With r2SCAN+rVV10, we obtain for the band of the O-H stretch of hydrogen-bonded OH bonded to Si (the higher in wavenumber of 2 such; one mode per cell) at the reacting site before the step O-H* + SiMe3(NC4H8) → O-SiMe2(NC4H8)* + CH4 on amorphous SiO₂ with a surface OH density of 4.1 nm⁻² (cell covering 1.5 square nanometres) (remark: not checked against measurements; one small patch, and a learned potential made the glass) an I_IR per cell (E ⊥ surface) of 0.3 km/mol.

Calculations on the band of the wag of NH2 bonded to Hf and N (mixed with the N-N stretch of NH2 bonded to Hf and N; one mode per cell) at the reacting site after the step N-HfCl3* + N2H4 → N-HfCl2(NHNH2)* + HCl (earlier: HfCl4 binds at N-H and loses Cl as HCl) on β-Si3N4(0001) with 6.0 NH2 and 6.0 NH per nm² (1.5 nm² cell) with GGA-PBEsol (remark: not checked against measurements; the product may have lower forms) yield an I_IR per cell (E ⊥ surface) of 61 km/mol.

Calculations on the band of the rock of CH3 bonded to three Mo (mixed with the torsion of CH3 bonded to three Mo; the lower in wavenumber of 2 such; one mode per cell) at the reacting site before the step Me* + H* → CH4 (earlier: CH4 dissociates at a bond to H) on bare Mo(110) surface (cell covering 1.1 square nanometres) with r2SCAN+rVV10 (remark: not checked against measurements) yield an I_IR per cell (E ⊥ surface) of 0.0 km/mol.

With GGA-PBEsol, we obtain for the band of the skeletal bend at W bonded to five F and three Ru (mixed with the Ru-F stretch of F bonded to Ru and W; the higher in wavenumber of 2 such; one mode per cell) at the reacting site after the step WF6 → WF5* + F* on bare Ru(0001) surface (cell covering 1.0 square nanometres) (remark: not checked against measurements; the product may have lower forms) an I_IR per cell (E ⊥ surface) of 0.1 km/mol.

Calculations on the band of the Ge-H stretch of GeH bonded to Ge and two Si (one mode per cell) at the reacting site after the step O-H* + Hf(NMe2)4 → O-Hf(NMe2)3* + HNMe2 on Si0.5Ge0.5(100), with OH on each dimer's Si and H on its Ge, on alternate sides of the row (1.2 nm² cell) with rev-vdW-DF2 (remark: not checked against measurements; one random arrangement of the alloy; the product may have lower forms) yield an I_IR per cell (E ⊥ surface) of 31 km/mol.

With r2SCAN+rVV10, we obtain for the band of the bend of OH bonded to two Ir (mixed with the bend of CH bonded to two C and Ru; the lower in wavenumber of 2 such; one mode per cell) at the reacting site after the step RuCp2 → C10H9Ru* + H* (RuCp2 dissociates at a C-H bond of a ring) on O/Ir(111) at θ = 1/4 ML, fcc hollow sites, (2×2) (cell covering 1.0 square nanometres) (remark: not checked against measurements; the product may have lower forms) an I_IR per cell (E ⊥ surface) of 1.9 km/mol.

With r2SCAN+rVV10, we obtain for the band of the Al-O stretch of OH bonded to Al (mixed with the bend of OH bonded to Al; motion of the slab's own bonds; 4 modes per cell) at the reacting site before the step O-H* + HfCl4 → O-HfCl3* + HCl on OH/H-terminated AlN(101̄0) (one OH on each surface Al, one H on each surface N) (cell covering 0.9 square nanometres) (remark: not checked against measurements) an I_IR per cell (E ⊥ surface) of 250 km/mol.

Calculations on the band of the symmetric N-H stretch of weakly hydrogen-bonded NH2 bonded to two Hf (2 modes per cell) at the reacting site after the step N-H* + HfCl4 → N-HfCl3* + HCl on aminated monoclinic HfO2(001), with 3.8 bridging NH2 and 3.8 bridging OH per nm² (1.1 nm² cell) with r2SCAN+rVV10 (remark: not checked against measurements; the product may have lower forms) yield an I_IR per cell (E ⊥ surface) of 21 km/mol.

With GGA-PBEsol, we obtain for the band of the antisymmetric Ga-O stretch of O bonded to three Ga and Zn (mixed with the Zn-O stretch of O bonded to three Ga and Zn; one mode per cell) at the reacting site before the step O-GaMe2* + H2O → O-GaMe(OH)* + CH4 (earlier: GaMe3 binds at O-H and loses Me as CH4) on amorphous InGaZnO₄ with a surface OH density of 6.9 nm⁻² (cell covering 1.2 square nanometres) (remark: not checked against measurements; one small patch, and a learned potential made the glass; noisy force constants; less sure, as it couples to atoms that were held) an I_IR per cell (E ⊥ surface) of 4.2 km/mol.

Calculations on the band of the O-H stretch of hydrogen-bonded OH bonded to two Al and Ru (one mode per cell) at the reacting site after the step Ru(chd)(CO)3 → Ru(chd)(CO)2* + CO (chd = 1,3-cyclohexadiene) on (0001)-oriented α-Al₂O₃ with a hydroxylated surface (15.3 bridging OH sites/nm²) (cell covering 1.4 square nanometres) with rev-vdW-DF2 (remark: not checked against measurements; the product may have lower forms) yield an I_IR per cell (E ⊥ surface) of 18 km/mol.

With rev-vdW-DF2, we obtain for the band of the scissor of BH2 bonded to Ge (one mode per cell) at the reacting site after the step BH3(g) → BH2* + H* (at two bonded surface atoms (bare Ge and bare Ge)) on otherwise hydrogen-terminated Si(110) surface (cell covering 1.3 square nanometres) (remark: not checked against measurements; the product may have lower forms) an I_IR per cell (E ⊥ surface) of 15 km/mol.

With rev-vdW-DF2, we obtain for the band of the wag of SiH2 bonded to C and Ge (mixed with the rock of CH3 bonded to Si; Si-C stretch of CH3 bonded to Si; one mode per cell) at the reacting site after the step SiH3CH3(g) → SiH2CH3* + H* (at the two atoms of one dimer (bare Ge and bare Ge)) on clean Ge(001)-2×1 (2.6 nm² cell) (remark: not checked against measurements; the product may have lower forms) an I_IR per cell (E ⊥ surface) of 8.6 km/mol.